Al2 In1 N3 [P3m1], neutral indium vacancy (site 2 of 2), relative to the pure elements, supercell of 36 atoms | SevenNet-l3i5 (machine-learned potential) | formation energy E_f: 4.9 eV
GaAl5 [C2/m], neutral Al-on-Ga antisite, 36-atom cell | DFT-PBE | mean density of states in a window of roughly ±0.4 eV centred on EF: 0.401 states/eV per atom
In6 S1 Se5 [Cm], 2D slab, 2-layer | PBE+D3(BJ) | cleavage energy: 0.3 J/m2
C1 Ge7 [P-3m1], boron dopant on a carbon site, with 16.7% boron | optB86b-vdW | mean density of states in a window of roughly ±0.4 eV centred on EF: 0.117 states/eV per atom
Co1 Mn1 (11-20) surface [P-6m2], 7.3 Å thick | DFT-r2SCAN (remark: doubtful: it includes the strain energy of another functional's geometry) | surface energy per unit area: 3.7 J/m2
BiSbSe3 [Pnma], (100) surface, 5.8 Å film | DFT-PBE | computed minimum direct band gap: 1.229 eV
As1 Ba1 Y1 (100) surface [I4/mmm], 6.7 Å thick | PET-OMat-S (machine-learned potential) | surface energy per unit area: 0.1 J/m2
cubic AlSb (110) surface, 13.2 Å thick | PBE+D3(BJ) | E_vac − E_VBM: 4.8 eV; vs experiment: ionisation energy 5.15 eV (single crystal, (110) face, photoelectric threshold)
F2 Sn1 [P41212], lithium dopant on a tin site, substituted fraction x = 1/8 | PET-OMat-S (machine-learned potential) | substitution energy E_sub: -0.6 eV
LaCuOS [P-6m2], (11-20) surface, 4.0 Å film | DFT-PBE | computed minimum direct band gap: 2.109 eV; vs experiment: bulk LaCuOS (tetragonal, P4/nmm): optical gap 3.14 eV (direct)
gamma-LiAlO2 | HSE06@PBE | computed largest energy gap near the Fermi level: 6.442 eV | computed energy separation between the highest filled and lowest empty states: 6.442 eV
Al1 H3 (010) surface [Pnnm], 3.7 Å thick | DFT-PBE | slab thickness d between the centres of the outermost atoms: 2.424 Å | minimum interatomic distance: 1.591 Å